| compound | symmetry | system | functional | remark | result |
|---|---|---|---|---|---|
| Ti5Ta5Si6 | Amm2, #38 | neutral vacant Ta site (Va_Ta) (next to 5 Si, 6 Ta and 4 Ti), 32-atom cell | r2SCAN+SOC | - | density of states within about 0.4 eV of the Fermi level 0.624 states/eV per atom |
| FeCo2Pt5Ni2 | P2/m, #10 | - | EAM (force field) | - | bulk modulus 221 GPa |
| In4Ag3AuAs8 | P-1, #2 | - | PET-MAD-S 1.6 (machine-learned potential) | doubtful: it relaxed to a cell whose proportions differ from the given one's by over 8% | transverse speed of sound in a polycrystal 1.615 km/s; elastic Debye temperature 189.4 K |
| double perovskite Sr2CeIrO6 | - | neutral Sr on the Ir site (Sr_Ir), 40-atom cell, from the pure elements | SevenNet-0 (machine-learned potential) | - | formation energy -2.88 eV |